An O atom (bonded to 2 In and 1 Ga; 2.89 Å from the defect) at interstitial H (charge -1; as a hydroxyl; nearest metals Ga at 2.3 Å, Ga at 2.5 Å, Zn at 2.8 Å, In at 2.9 Å and In at 3.0 Å) in amorphous InGaZnO₄ was studied in LAK on r²SCAN geometries (remark: such values missed their lab check; a learned potential made the glass; it may ionize in a larger cell; metals trap two of the electrons, and in HSE06 such forms are almost never as stable as charge +1; includes a lasting rearrangement of the glass), where its ¹⁷O QCC (C_Q) equals -5.00 MHz. Within r²SCAN+rVV10, the reaction Ru(tmm)(CO)3 → Ru(tmm)(CO)2* + CO (Ru(tmm)(CO)3 = tricarbonyl(trimethylenemethane)ruthenium) at a full inhibitor layer of (dimethylamino)trimethylsilane (bound by SiMe3(NMe2) + H* → SiC3H9* + C2H7N; 3.9 per nm²), less one molecule per cell, on amorphous Ta2O5 with 4.7 OH per nm² (1.27 nm² cell) (remark: one patch of a glass that a learned potential made; the slab has a lower form) is found to have a TS bond length of the reacting Ru–O pair of 2.77 Å and a TS bond length of the reacting Ru–C pair of 2.97 Å. Within PBEsol, the solute element Ru at the (111)-oriented free surface of Cu in Fm3̄m, #225 (unreconstructed, with the A step (close-packed, with a square microfacet), on the vicinal (557) surface with terraces 12.4 Å wide, one Ru per 7.6 Å of step, with Ru as an adatom on the terrace, in an fcc hollow) is found to have a Δz above the unrelaxed top layer of the terrace of 1.76 Å and a shortest ruthenium-copper distance of 2.38 Å. the conversion of H₂O₂ and InCl₂(NH₂)(H₂O) to InCl₂(ONH₂)(H₂O) and H₂O in an aqueous medium (undissociated molecules at 1 mol/L in pure water, no explicit solvent) was studied in ωB97M-V/C-PCM//B3LYP-D4 (remark: checked against only a few measurements), where its Gibbs free energy of reaction at 25 °C equals -71.9 kJ/mol. Within HSE06 on r²SCAN+rVV10 geometries, a free-standing (011) film of 4 cation layers cut from polar orthorhombic (Pca21) HfO2 (polar axis c, 1×2 cell, with 1 × (O²⁻ added on the positive face and O²⁻ taken off on the negative face) per 74 Å² cell, faces named by its polarization as cut) (remark: not checked against measurements; the film left that phase as it relaxed, and what it became depends on the search) is found to have a surface excess energy per unit area relative to the parent crystal, averaged over both sides of 1.419 J m-2, an energy difference E − Em (m: bulk monoclinic P21/c phase) of 894.7 meV per cation, a reaction energy ΔEr for placing charges on the bare slab's two surfaces (per pair, exothermic if negative) of -2.720 eV and an E_vac at the face with positive polarisation charge referenced to E_vac at the face with negative polarisation charge of 0.85 eV. The Oᵢ defect in Al₃Pt₂ in P3̄m1, #164 was studied in LAK + defect scattering theory (remark: not checked against measurements), where its Tr(Δρ0)/(3c) (c → 0) equals 28.4 μΩ cm per at.%. Within r²SCAN+rVV10, an isolated slab with 8 metal-atom layers built from bulk ferroelectric Pca21 ZrO₂ in the (011) orientation (polar axis c, with 4 H2O taken up on each face per 38 Å² cell) (remark: not checked against measurements) is found to have an average metal–oxygen bond distance for O bonded to 3 cations at the negatively poled surface of 2.08 Å, an average Bader charge of O bonded to 3 cations at the negative polar face of -1.28 e, an average bond length of OH coordinated to 1 cation on the negatively polarized surface of 2.08 Å, an avg. Bader partial charge of OH (bound to 1 cation, negative polar surface) of -0.67 e, a mean metal–OH distance for OH bonded to 2 metal atoms at the negative polar face of 2.17 Å and an avg. Bader partial charge of OH (bound to 2 cations, negative polar surface) of -0.71 e. the gas-phase reaction Al(dmap)(CH3)2 → Al(CH3N(CH3)CHCH(CH3)O)(CH3) + CH4 (dmap: 1-dimethylamino-2-propoxide) was studied in PBE0-D3(BJ) (remark: not checked against measurements), where its molar enthalpy of reaction at 298 K equals 162.3 kJ/mol and its molar reaction entropy at 298 K, 1 bar equals 139 J/(mol K). An O atom (neighbours In at 2.08 Å (which has 5 O), In at 2.20 Å (6 O), In at 2.29 Å (5 O), In at 2.33 Å (6 O)) in amorphous In₂O₃ (defect-free, quenched sample 1, rearranged to a lower form, 1 eV broadening, energy scale calibrated to ZnO's measured peak) was studied in LAK with a full core hole on r²SCAN geometries (remark: not checked against measurements; a learned potential made the glass), where its O K-edge absorption cross section at the 1st of 3 peaks equals 1.24 Mb, its σ_abs at O K-edge peak 2 of 3 equals 0.70 Mb and its O K-edge absorption cross section at the 3rd of 3 peaks equals 0.34 Mb. the splitting of adsorbed SiI₂N(C(CH₃)(NCH₃))(CH₃) into surface-bound SiI₂ and N,N'-dimethylacetamidinate fragments on the CoSi₂(111) face terminated by silicon (Me-amd: N,N'-dimethylacetamidinate) was studied in harmonic transition-state theory on r²SCAN+rVV10//rev-vdW-DF2 (remark: the same calculation in rev-vdW-DF2 missed its lab check on barriers), where its decadic logarithm of the forward rate coefficient in s⁻¹ at 200 °C equals 6.0, its decadic logarithm of the forward rate coefficient in s⁻¹ at 300 °C equals 7.1, its decadic logarithm of the forward rate coefficient in s⁻¹ at 400 °C equals 7.9 and its log10 of the backward rate constant in site⁻¹ s⁻¹ at 300 °C and unit coverages equals 6.9. AlF/Al₃Ta(110) adlayer system with Al termination (1.4 nm² cell) was studied in optB88-vdW//rev-vdW-DF2 (remark: not checked against measurements), where its average binding energy per adsorbate at 0.7 per nm², with negative meaning bound equals -1.19 eV and its average binding energy per adsorbate at 10.8 per nm², with negative meaning bound equals -1.75 eV. wurtzite Al0.75Sc0.25N with Ga on 33.3% of the cation sites (stress-free, one quasi-random Al20Ga16Sc12N48 cell) was studied in HSE06, where its static dielectric constant in the c-plane, strain-clamped equals 9.41 and its ε33^S (static) equals 11.82.